AlZn2AuTe4 in No. 121 by GGA-PBEsol (remark: doubtful) => ⟨ε∞⟩ 10.76, lattice thermal conductivity in the c direction at 300 K 2.057 W m-1 K-1, static refractive index n(0) averaged over directions 3.280
AuLuO2 in No. 194 by HSE06 => density ρ 10.62 g/cc, a-axis length 3.473 Å, mean distance d_avg of the 6 nearest atoms from the Lu site 2.241 Å
GaCu2Ti in No. 216 by RPA@r2SCAN => energy difference ΔE with respect to the Fm-3m phase 73.52 meV/atom
NbW2S3Se3 in No. 8 by SCAN+rVV10 => mean density of states in a window of roughly ±0.2 eV centred on EF 0.309 states/eV per atom
Al2ZnTi in No. 139 by r²SCAN => cell volume per atom 16 Å^3/atom
NiIrMo2 in No. 139 by PET-OMat-S (machine-learned potential) (remark: without LO-TO splitting) => top zone-centre optical mode 223 cm-1
Sn3C6Si in No. 160 by vdW-DF2 => mean density of states in a window of roughly ±0.2 eV centred on EF 0.098 states/eV per atom
Al3LiAs2Se2 in No. 115 by r²SCAN => directionally averaged hole effective mass (harmonic mean) 0.470 m_0